Calculated properties

Compound; Symmetry; Method; Result
Pt5Sc4Ti; P4/mmm; r²SCAN; computed electronic band gap 0.0 eV
NbVNi2; P4/mmm; r²SCAN; "avg. Bader vol. (Nb) 13.7 Å3; avg. Bader vol. (V) 10.4 Å3; avg. Bader vol. (Ni) 13.5 Å3"
Br8Na2Pb3; C2/m; r2SCAN+rVV10; second-order elastic constant C46 -0.3 GPa
Al2S4V; C2/m; r²SCAN; "electric field gradient (EFG) Vzz at aluminum nuclei -0.56 ×10²¹ V/m²; EFG asymmetry (Al) 0.42; size of the Al NMR quadrupolar coupling CQ 2.00 MHz; highest NQR transition frequency for Al 0.582 MHz; electric field gradient (EFG) Vzz at vanadium nuclei -1.27 ×10²¹ V/m²; EFG asymmetry (V) 0.68"